Relaxed structures from a DFT study of Cu on Al's site at the Al core of the 90° Shockley partial in AlAs (F-43m)

They can include metastable forms and reference structures, such as a clean host or a free molecule. Learned potentials proposed many of the starting structures, and made any amorphous part.

The defect in the dipole's cell (Al287As288Cu, charge +3, net moment 1 μB), relaxed in r2SCAN:
576
Lattice="19.6482 -19.728 0.0167 22.0094 19.728 -0.0284 0 0 16.0645" pbc="T T T"
Al 22.779 -16.014 0.015
As 15.692 -13.569 0.011
As 22.656 -13.559 0.01
Al 18.016 -12.74 0.011
Al 24.941 -12.703 0.016
As 10.992 -10.296 0.02
As 17.982 -10.276 0.01
As 24.91 -10.254 0.008
Al 20.303 -9.452 0.008
Al 13.323 -9.448 0.011
Al 27.209 -9.427 0.006
As 13.355 -6.964 0.004
As 20.336 -6.989 0.007
As 27.229 -6.978 0.006
Al 15.704 -6.161 0.009
Al 22.656 -6.16 0.005
Al 29.541 -6.195 0.023
Al 8.665 -6.126 0.008
As 15.803 -3.692 0.016
As 22.777 -3.696 0.001
As 29.608 -3.731 0.016
Al 18.169 -2.882 0.007
As 3.553 -0.417 0.021
As 18.435 -0.426 0.031
Al 20.799 0.419 0.001
As 35.493 2.824 0.006
As 21.141 2.866 -0.002
Al 23.486 3.71 -0.006
Al 37.82 3.699 -0.016
As 16.692 6.14 0.003
As 30.647 6.1 0.036
As 23.616 6.169 -0.002
Al 32.99 6.943 0.001
Al 19.005 6.971 -0.003
Al 25.953 6.984 0.003
As 19.053 9.43 0.004
As 12.166 9.466 -0.008
As 26.007 9.454 -0.002
Al 14.471 10.245 0.029
Al 21.359 10.269 -0.006
Al 28.339 10.276 0.008
As 21.337 12.735 -0.012
As 28.343 12.759 -0.011
Al 16.738 13.493 -0.004
Al 23.647 13.56 -0.017
Al 8.335 0.582 0.106
Al 30.629 3.619 0.096
As 14.444 12.685 0.074
Al 31.93 -3.011 0.23
As 32.491 -0.605 0.742
As 34.797 -0.616 1.744
Cu 10.555 0.733 1.753
As 28.836 -0.469 1.938
Al 24.32 0.428 1.933
As 17.012 -16.85 2.008
Al 19.323 -16.018 2.012
As 19.192 -13.563 2.014
As 26.097 -13.534 2.017
Al 14.484 -12.781 2.02
Al 21.497 -12.735 2.015
As 14.479 -10.297 2.018
As 21.459 -10.278 2.012
As 28.341 -10.239 2.014
Al 16.813 -9.46 2.019
Al 30.659 -9.492 2.013
Al 9.825 -9.448 2.028
Al 23.762 -9.445 2.015
As 30.649 -7.065 2.016
As 9.841 -6.954 2.02
As 16.85 -6.985 2.023
As 23.789 -6.99 2.009
Al 19.188 -6.168 2.015
Al 26.095 -6.169 2.009
Al 12.176 -6.101 1.998
As 5.072 -3.683 2.01
As 19.304 -3.702 2.018
As 26.189 -3.71 2
As 12.206 -3.6 1.976
Al 35.164 -3.046 2.015
Al 7.408 -2.866 2.013
Al 14.606 -2.857 2.005
Al 21.647 -2.868 2.003
Al 28.498 -2.926 2.014
As 7.149 -0.39 2.023
As 14.794 -0.389 1.993
As 21.95 -0.414 1.986
Al 4.707 0.445 2.007
Al 17.244 0.418 2.005
Al 39.373 0.429 1.958
As 4.292 2.878 2.004
As 17.658 2.852 1.999
As 24.657 2.873 1.988
As 10.893 3.027 1.965
Al 34.207 3.569 2.018
Al 6.556 3.75 2.003
Al 19.997 3.691 1.997
Al 27.036 3.671 1.998
Al 13.161 3.806 1.982
As 20.138 6.148 2.004
As 27.124 6.139 2.005
As 34.154 6.064 2.001
As 13.277 6.235 2
Al 29.475 6.937 2.046
Al 15.588 6.994 2.01
Al 22.459 6.988 2.002
Al 8.721 7.06 1.991
As 15.613 9.435 2.03
As 29.508 9.424 2.017
As 22.514 9.452 2.003
Al 17.912 10.255 2.012
Al 24.835 10.276 2.002
As 17.883 12.709 2.012
As 24.824 12.746 1.993
Al 20.175 13.548 1.997
Al 27.148 13.569 1.994
As 20.071 16.009 1.981
Al 22.361 16.847 1.975
As 22.068 19.307 1.963
Al 32.944 -6.292 2.124
As 31.765 2.776 2.152
As 32.9 -3.859 2.268
Al 31.074 0.41 2.472
As 38.161 -0.424 3.909
As 11.056 -0.322 3.854
Al 27.676 0.415 3.892
Al 35.769 0.413 3.88
As 20.485 -16.857 4.016
Al 22.775 -16.017 4.022
As 15.69 -13.578 4.021
As 22.649 -13.567 4.022
Al 18.015 -12.748 4.019
Al 24.938 -12.731 4.023
As 10.991 -10.305 4.032
As 17.985 -10.285 4.019
As 24.893 -10.284 4.022
Al 20.305 -9.459 4.019
Al 27.186 -9.462 4.02
Al 13.316 -9.439 4.021
As 20.341 -6.997 4.016
As 27.185 -7.03 4.019
As 13.338 -6.945 4.012
Al 29.503 -6.323 4.024
Al 22.657 -6.164 4.014
Al 8.657 -6.126 4.03
Al 15.688 -6.134 4.024
As 29.492 -3.907 4.006
As 36.307 -3.766 4.043
As 15.763 -3.653 4.031
As 22.772 -3.704 4.007
As 8.639 -3.626 4.029
Al 3.837 -2.887 4.011
Al 18.144 -2.866 4.017
Al 25.09 -2.873 4.002
Al 11.009 -2.817 4.01
As 3.552 -0.425 3.985
As 18.385 -0.408 4.018
As 25.363 -0.418 3.97
Al 1.197 0.423 3.983
Al 20.789 0.419 3.993
Al 8.198 0.548 4.01
Al 13.73 0.511 4.013
As 28.194 2.835 4.028
As 7.684 2.94 4.029
As 14.237 2.914 3.986
As 21.142 2.864 3.996
As 35.473 2.851 4.004
Al 16.575 3.701 4.011
Al 23.49 3.699 3.993
Al 37.818 3.69 3.981
Al 9.905 3.89 3.969
As 16.695 6.154 4.021
As 23.617 6.161 4.004
As 9.859 6.305 4.018
Al 32.989 6.931 4.016
Al 19.009 6.974 4.014
Al 25.953 6.978 4.009
Al 12.166 7.057 4.01
As 19.053 9.43 4.016
As 26.004 9.449 4.008
As 12.159 9.483 4.018
Al 14.477 10.228 4.046
Al 21.358 10.267 4.011
Al 28.336 10.27 4.019
As 21.333 12.73 4.005
As 28.337 12.754 4.005
Al 16.739 13.507 4.029
Al 23.641 13.553 3.999
As 23.54 16.016 3.984
Al 18.908 16.85 3.98
Al 30.614 3.613 4.148
As 30.64 6.093 4.079
As 14.462 12.659 4.089
Al 31.704 -3.035 4.27
As 31.179 -0.619 4.804
As 28.86 -0.613 5.774
As 34.829 -0.48 5.921
Al 39.347 0.418 5.927
As 16.989 -16.859 6.018
Al 19.307 -16.029 6.022
As 19.181 -13.572 6.029
As 26.087 -13.539 6.033
Al 14.521 -12.744 6.031
Al 21.488 -12.744 6.029
As 14.496 -10.272 6.023
As 21.45 -10.286 6.029
As 28.337 -10.228 6.035
Al 9.825 -9.457 6.043
Al 16.827 -9.451 6.024
Al 23.753 -9.454 6.026
Al 30.654 -9.474 6.047
As 9.835 -6.963 6.039
As 16.863 -6.983 6.015
As 23.774 -7.001 6.026
Al 19.197 -6.164 6.019
Al 26.079 -6.196 6.027
Al 12.173 -6.112 6.027
As 5.033 -3.708 6.026
As 19.314 -3.701 6.008
As 26.149 -3.747 6.021
As 12.204 -3.605 6.027
Al 28.462 -3.032 6.003
Al 7.35 -2.875 6.022
Al 21.653 -2.866 6.011
Al 35.144 -2.942 6.034
Al 14.6 -2.809 6.048
As 7.029 -0.405 5.971
As 21.942 -0.413 5.992
Al 4.654 0.431 5.983
Al 17.237 0.436 6.031
Al 24.287 0.439 5.986
Al 10.935 0.652 6.036
As 4.267 2.871 6.012
As 17.692 2.866 6.012
As 24.637 2.883 6.008
As 10.987 3.045 6.023
Al 6.528 3.742 6.034
Al 20.024 3.694 6.008
Al 27.003 3.692 6.011
Al 34.287 3.681 6.048
Al 13.296 3.823 6.036
As 34.203 6.144 6.023
As 13.292 6.248 6.019
As 20.151 6.154 6.019
As 27.112 6.153 6.023
Al 15.607 7.008 6.038
Al 22.47 6.985 6.014
Al 8.706 7.07 6.018
As 22.515 9.448 6.018
As 29.502 9.433 6.033
Al 17.922 10.253 6.027
Al 24.834 10.266 6.017
As 17.894 12.701 6.026
As 24.812 12.734 6.009
Al 27.132 13.549 6.011
Al 20.179 13.557 6.011
As 20.07 16.02 5.991
Al 22.362 16.853 5.99
As 22.069 19.314 5.954
As 30.648 -7.042 6.053
Al 32.954 -6.284 6.11
As 14.767 -0.33 6.103
Al 29.461 6.955 6.063
As 15.618 9.446 6.055
As 32.921 -3.847 6.195
As 31.947 2.828 6.171
Al 32.607 0.452 6.483
As 25.508 -0.407 7.939
Al 27.907 0.422 7.907
Al 35.994 0.392 7.882
As 20.472 -16.861 8.03
Al 22.76 -16.021 8.034
As 15.694 -13.573 8.04
As 22.648 -13.564 8.036
Al 18.018 -12.744 8.039
Al 24.931 -12.704 8.029
As 17.984 -10.279 8.034
As 24.905 -10.254 8.033
Al 13.324 -9.457 8.034
Al 20.303 -9.452 8.035
Al 27.202 -9.418 8.037
As 13.361 -6.974 8.013
As 20.338 -6.988 8.031
As 27.227 -6.971 8.039
Al 8.614 -6.184 8.048
Al 15.708 -6.16 8.021
Al 22.655 -6.155 8.031
As 36.302 -3.787 8.023
As 8.535 -3.716 8.047
As 15.819 -3.69 8.001
As 22.776 -3.691 8.022
As 29.608 -3.731 8.049
Al 3.843 -2.878 8.039
Al 10.868 -2.901 7.995
Al 18.183 -2.872 8.017
Al 25.098 -2.854 8.019
As 10.194 -0.497 7.982
As 3.576 -0.414 8.027
As 18.469 -0.419 7.983
As 38.313 -0.432 7.972
Al 1.193 0.418 8.006
Al 20.82 0.424 7.991
As 35.494 2.823 8.038
As 7.65 2.897 8.033
As 21.154 2.871 8.019
As 28.221 2.857 7.999
As 14.408 3.041 8.04
Al 23.493 3.709 8.019
Al 37.824 3.694 8.014
Al 16.694 3.783 8.039
Al 9.874 3.851 8.04
As 16.754 6.218 8.044
As 23.616 6.166 8.027
As 9.855 6.273 8.012
Al 32.989 6.94 8.034
Al 12.165 7.039 8.032
Al 19.054 7.015 8.034
Al 25.951 6.974 8.034
As 25.994 9.439 8.03
As 12.16 9.465 8.03
As 19.073 9.464 8.038
Al 28.323 10.248 8.042
Al 21.375 10.288 8.028
As 21.341 12.748 8.022
As 28.303 12.718 8.026
Al 16.739 13.495 8.029
Al 23.648 13.565 8.019
As 23.544 16.029 8.005
Al 18.915 16.832 8.006
As 10.991 -10.299 8.054
Al 29.542 -6.195 8.055
Al 7.937 0.448 8.072
Al 30.626 3.618 8.127
As 30.645 6.098 8.068
Al 14.47 10.245 8.064
As 14.444 12.686 8.108
Al 31.931 -3.011 8.262
Al 13.932 0.658 8.28
As 32.492 -0.605 8.777
Al 11.654 0.69 9.505
As 34.8 -0.615 9.777
As 12.273 -3.62 9.937
As 17.013 -16.851 10.042
Al 19.323 -16.02 10.045
As 19.191 -13.564 10.046
As 26.073 -13.517 10.034
Al 14.486 -12.785 10.049
Al 21.495 -12.735 10.045
As 14.483 -10.303 10.042
As 21.455 -10.276 10.043
As 28.334 -10.233 10.039
Al 16.816 -9.464 10.043
Al 30.654 -9.489 10.048
Al 23.758 -9.442 10.041
As 16.856 -6.99 10.037
As 23.784 -6.984 10.039
Al 19.191 -6.165 10.039
Al 26.089 -6.16 10.04
Al 12.198 -6.117 10.005
As 19.313 -3.698 10.032
As 26.182 -3.702 10.031
Al 35.166 -3.045 10.049
Al 14.702 -2.85 10.013
Al 21.654 -2.861 10.028
Al 28.494 -2.923 10.045
As 28.827 -0.466 9.968
As 21.96 -0.406 9.998
Al 24.325 0.431 9.958
Al 39.392 0.43 9.994
As 4.243 2.866 10.031
As 17.745 2.869 10.044
As 24.66 2.877 10.021
As 10.981 3.001 10.004
Al 34.207 3.568 10.05
Al 20.054 3.708 10.041
Al 27.037 3.673 10.031
Al 6.485 3.771 9.999
Al 13.25 3.855 10.017
As 27.126 6.141 10.039
As 34.154 6.062 10.033
As 20.168 6.164 10.041
As 13.304 6.276 10.047
Al 22.48 6.998 10.039
Al 8.702 7.067 10.008
As 22.522 9.46 10.038
Al 17.923 10.27 10.048
Al 24.84 10.278 10.038
As 17.888 12.722 10.048
As 24.819 12.745 10.03
Al 20.181 13.557 10.033
Al 27.139 13.563 10.035
As 20.075 16.017 10.018
Al 22.366 16.853 10.015
As 22.098 19.315 10.004
Al 9.829 -9.445 10.065
As 30.648 -7.062 10.05
As 9.85 -6.948 10.051
As 5.049 -3.695 10.055
Al 7.371 -2.857 10.082
As 15.2 -0.436 10.067
Al 4.657 0.427 10.076
Al 17.49 0.415 10.053
Al 29.477 6.938 10.08
Al 15.617 7.02 10.051
As 29.511 9.426 10.052
As 15.623 9.457 10.067
Al 32.944 -6.291 10.158
As 7.037 -0.39 10.175
As 31.763 2.776 10.184
As 32.901 -3.858 10.301
Al 31.068 0.41 10.502
As 11.692 -0.4 11.748
As 38.166 -0.421 11.94
Al 27.67 0.416 11.927
Al 35.772 0.414 11.911
Al 27.18 -9.453 12.045
Al 13.323 -9.448 12.046
As 13.354 -6.961 12.027
As 20.335 -6.991 12.049
As 27.18 -7.022 12.048
Al 15.707 -6.16 12.049
Al 22.653 -6.16 12.048
As 29.488 -3.903 12.037
As 15.815 -3.69 12.046
As 22.765 -3.698 12.042
Al 18.187 -2.87 12.047
Al 25.085 -2.869 12.038
Al 11.174 -2.823 11.982
As 25.353 -0.412 12.008
Al 1.207 0.425 12.049
Al 14.038 0.412 12.033
As 14.295 2.875 12.004
As 35.475 2.853 12.037
As 7.604 3.022 12.027
Al 16.605 3.699 12.036
Al 23.51 3.708 12.038
Al 37.821 3.692 12.016
Al 9.865 3.881 11.989
As 23.631 6.171 12.044
As 9.854 6.3 12.007
Al 32.99 6.931 12.049
Al 19.022 6.98 12.046
Al 25.965 6.99 12.046
Al 12.16 7.063 12.044
As 19.06 9.435 12.05
As 26.019 9.463 12.043
Al 21.364 10.273 12.046
As 21.337 12.735 12.041
As 28.367 12.783 12.037
Al 23.645 13.559 12.037
As 23.543 16.022 12.026
Al 18.909 16.853 12.015
As 20.477 -16.857 12.059
Al 22.765 -16.016 12.062
As 15.691 -13.575 12.055
As 22.643 -13.565 12.057
Al 18.016 -12.745 12.053
Al 24.927 -12.719 12.051
As 10.994 -10.305 12.066
As 17.983 -10.28 12.052
As 24.887 -10.275 12.051
Al 20.304 -9.455 12.052
Al 29.5 -6.318 12.056
Al 8.692 -6.073 12.059
As 36.307 -3.764 12.078
As 8.727 -3.549 12.053
Al 3.841 -2.879 12.061
As 3.568 -0.415 12.093
As 18.527 -0.421 12.093
Al 20.877 0.421 12.051
As 28.192 2.836 12.063
As 21.172 2.872 12.05
As 30.641 6.094 12.113
As 16.714 6.154 12.053
As 12.155 9.489 12.054
Al 14.476 10.231 12.082
Al 28.351 10.292 12.052
As 14.461 12.662 12.125
Al 16.739 13.509 12.064
Al 8.03 0.642 12.189
Al 30.613 3.613 12.181
Al 31.702 -3.033 12.302
As 31.174 -0.618 12.835
Al 10.561 0.692 13.573
As 28.856 -0.613 13.807
As 34.826 -0.479 13.949
Al 12.204 -6.134 14.048
As 12.28 -3.65 14.032
Al 28.459 -3.032 14.036
Al 24.3 0.44 14.043
Al 39.339 0.421 13.964
As 10.917 3.051 14.002
Al 13.233 3.774 13.998
As 13.28 6.211 14.037
Al 8.709 7.082 14.019
As 24.832 12.748 14.042
Al 20.176 13.553 14.045
Al 27.156 13.574 14.041
As 20.068 16.017 14.027
Al 22.358 16.853 14.027
As 22.056 19.313 13.999
As 16.99 -16.855 14.056
Al 19.309 -16.024 14.064
As 19.181 -13.567 14.066
As 26.081 -13.502 14.068
Al 14.521 -12.739 14.066
Al 21.49 -12.74 14.067
As 14.495 -10.267 14.061
As 21.449 -10.282 14.064
As 28.337 -10.218 14.053
Al 16.827 -9.451 14.063
Al 23.753 -9.455 14.063
Al 30.653 -9.466 14.079
Al 9.83 -9.445 14.073
As 16.861 -6.983 14.062
As 23.772 -7.001 14.06
As 30.647 -7.035 14.085
As 9.854 -6.948 14.063
Al 32.953 -6.281 14.142
Al 19.196 -6.165 14.061
Al 26.078 -6.197 14.061
As 5.084 -3.678 14.055
As 19.314 -3.703 14.062
As 26.146 -3.748 14.054
Al 14.668 -2.865 14.062
Al 21.656 -2.867 14.057
Al 35.142 -2.941 14.066
Al 7.417 -2.838 14.059
As 14.95 -0.408 14.131
As 21.961 -0.414 14.074
Al 4.691 0.444 14.106
Al 17.343 0.415 14.084
As 4.269 2.879 14.055
As 17.687 2.857 14.056
As 24.645 2.885 14.054
Al 20.02 3.695 14.052
Al 27.008 3.696 14.051
Al 34.287 3.682 14.08
Al 6.511 3.79 14.061
As 34.204 6.144 14.055
As 20.151 6.154 14.055
As 27.118 6.159 14.06
Al 15.59 6.987 14.059
Al 22.471 6.99 14.051
Al 29.465 6.963 14.097
As 15.613 9.429 14.086
As 29.508 9.444 14.066
As 22.521 9.454 14.052
Al 17.915 10.243 14.058
Al 24.843 10.278 14.05
As 17.892 12.693 14.059
As 32.919 -3.844 14.226
As 7.108 -0.372 14.215
As 31.948 2.829 14.202
Al 32.604 0.453 14.512
As 11.047 -0.337 15.791
Al 27.913 0.42 15.945
Al 35.986 0.393 15.913
Al 11.015 -2.823 15.993
As 25.518 -0.412 15.987
As 38.3 -0.434 16.002
Al 1.176 0.424 16.049
Al 13.669 0.499 16.038
As 7.669 2.948 16.045
As 14.218 2.899 16.043
As 28.226 2.856 16.035
Al 9.875 3.918 16.049
As 9.854 6.327 16.023
Al 12.17 7.04 16.047
As 23.553 16.026 16.033
Al 18.909 16.83 16.038
As 20.486 -16.853 16.07
As 36.299 -3.789 16.054
As 8.649 -3.63 16.063
Al 3.857 -2.877 16.063
Al 25.1 -2.859 16.057
Al 16.559 3.685 16.054
